Simulation summary

formula  symmetry  case  theory  remark  result
molybdenum  #229  freestanding 1.1-nm-thick (100)-oriented thin film, 7 atomic layers, with 10.1 F atoms/nm² adsorbed in an ordered layer on the top face, 300 K, current along [011]  r2SCAN  not checked against measurements; its moments are unsure; a lower magnetic state may have been missed  Sharvin conductance per unit width with EF shifted by -0.2 eV 11.7 G₀/nm; Sharvin conductance per unit width with EF shifted by -0.1 eV 11.3 G₀/nm; Sharvin conductance per unit width with EF shifted by +0.1 eV 12.1 G₀/nm; Sharvin conductance per unit width with EF shifted by +0.2 eV 12.4 G₀/nm
platinum  #225  freestanding 1.81-nm-thick (111)-oriented thin film, 8 atomic layers, 300 K, current along [10-1]  RPBE on rescaled PBEsol geometries  not checked against measurements  ballistic-limit G/W 42.0 G₀/nm; area-specific ballistic conductance G_bal/A 1.77 ×10¹⁵ S/m²; ballistic conductance per area normalized to the bulk value 0.879; conductivity relative to bulk at the same constant relaxation time 0.695
copper  #225  freestanding 1.45-nm-thick (111)-oriented thin film, 7 atomic layers, 300 K, current along [1-21]  PBEsol on rescaled r²SCAN geometries  not checked against measurements  Sharvin conductance per unit width with EF shifted by -0.2 eV 20.4 G₀/nm; Sharvin conductance per unit width with EF shifted by -0.1 eV 20.8 G₀/nm; Sharvin conductance per unit width with EF shifted by +0.1 eV 21.2 G₀/nm; Sharvin conductance per unit width with EF shifted by +0.2 eV 21.1 G₀/nm
nickel monoaluminide  #221  freestanding 0.74-nm-thick (111)-oriented thin film, 9 atomic layers, both faces Al-terminated, 300 K, current along [1-21]  r2SCAN  not checked against measurements  Sharvin conductance per unit width with EF shifted by -0.2 eV 8.95 G₀/nm; Sharvin conductance per unit width with EF shifted by -0.1 eV 8.42 G₀/nm; Sharvin conductance per unit width with EF shifted by +0.1 eV 8.42 G₀/nm; Sharvin conductance per unit width with EF shifted by +0.2 eV 8.89 G₀/nm
cobalt aluminide  #221  freestanding 1.4-nm-thick (110)-oriented thin film, 7 atomic layers, 300 K, current along [1-10]  RPBE on rescaled PBEsol geometries  not checked against measurements  ballistic-limit G/W 6.90 G₀/nm; area-specific ballistic conductance G_bal/A 0.376 ×10¹⁵ S/m²; ballistic conductance per area normalized to the bulk value 0.898; conductivity relative to bulk at the same constant relaxation time 0.765
zirconium nitride  #225  freestanding 0.46-nm-thick (100)-oriented thin film, 2 atomic layers, 300 K, current along [011]  PBEsol + non-self-consistent spin-orbit coupling on rescaled r²SCAN geometries  not checked against measurements  ballistic-limit G/W 7.75 G₀/nm; area-specific ballistic conductance G_bal/A 1.32 ×10¹⁵ S/m²; ballistic conductance per area normalized to the bulk value 1.16; conductivity relative to bulk at the same constant relaxation time 0.922
TaP  I41md  free-standing 1.74 nm thick (112) film, 16 atomic layers, unlike faces with the top one Ta-terminated, 300 K, current along [11-1]  r2SCAN  not checked against measurements; magnetic here, unlike the bulk, perhaps spuriously; functionals differ widely on its moments  Sharvin conductance per unit width with EF shifted by -0.2 eV 2.60 G₀/nm; Sharvin conductance per unit width with EF shifted by -0.1 eV 2.70 G₀/nm; Sharvin conductance per unit width with EF shifted by +0.1 eV 3.40 G₀/nm; Sharvin conductance per unit width with EF shifted by +0.2 eV 3.48 G₀/nm
cobalt disilicide  #225  freestanding 0.71-nm-thick (100)-oriented thin film, 5 atomic layers, both faces Si-terminated, with 7.1 F atoms/nm² adsorbed in an ordered layer on the top face, 300 K, current along [011]  PBEsol on rescaled r²SCAN geometries  not checked against measurements  Sharvin conductance per unit width with EF shifted by -0.2 eV 7.59 G₀/nm; Sharvin conductance per unit width with EF shifted by -0.1 eV 6.84 G₀/nm; Sharvin conductance per unit width with EF shifted by +0.1 eV 7.26 G₀/nm; Sharvin conductance per unit width with EF shifted by +0.2 eV 7.29 G₀/nm
iridium  #225  freestanding 0.67-nm-thick (111)-oriented thin film, 3 atomic layers, 300 K, current along [1-21]  r2SCAN  not checked against measurements  Sharvin conductance per unit width with EF shifted by -0.2 eV 17.9 G₀/nm; Sharvin conductance per unit width with EF shifted by -0.1 eV 17.6 G₀/nm; Sharvin conductance per unit width with EF shifted by +0.1 eV 17.5 G₀/nm; Sharvin conductance per unit width with EF shifted by +0.2 eV 16.7 G₀/nm
RuAl  Pm-3m  free-standing 0.63 nm thick (110) film, 3 atomic layers, with 7.9 Cl atoms/nm² adsorbed in an ordered layer on the top face, 300 K, current along [1-10]  RPBE on rescaled r²SCAN geometries  not checked against measurements; functionals differ widely on its moments; the adsorbed atoms are so close that they probably repel and overlap  Sharvin conductance per unit width with EF shifted by -0.2 eV 5.46 G₀/nm; Sharvin conductance per unit width with EF shifted by -0.1 eV 4.48 G₀/nm; Sharvin conductance per unit width with EF shifted by +0.1 eV 3.61 G₀/nm; Sharvin conductance per unit width with EF shifted by +0.2 eV 3.25 G₀/nm
molybdenum phosphide  #187  freestanding 0.8-nm-thick (0001)-oriented thin film, 5 atomic layers, both faces Mo-terminated, with 5.5 F atoms/nm² adsorbed in an ordered layer on the top face, 300 K, current along [1-100]  r2SCAN  not checked against measurements  ballistic-limit G/W 6.68 G₀/nm; area-specific ballistic conductance G_bal/A 0.651 ×10¹⁵ S/m²; ballistic conductance per area normalized to the bulk value 1.10; conductivity relative to bulk at the same constant relaxation time 0.438
rhodium  #225  freestanding 0.94-nm-thick (110)-oriented thin film, 7 atomic layers, 300 K, current along [1-10]  RPBE on rescaled r²SCAN geometries  not checked against measurements; functionals differ widely on its moments  Sharvin conductance per unit width with EF shifted by -0.2 eV 21.0 G₀/nm; Sharvin conductance per unit width with EF shifted by -0.1 eV 22.7 G₀/nm; Sharvin conductance per unit width with EF shifted by +0.1 eV 21.4 G₀/nm; Sharvin conductance per unit width with EF shifted by +0.2 eV 20.7 G₀/nm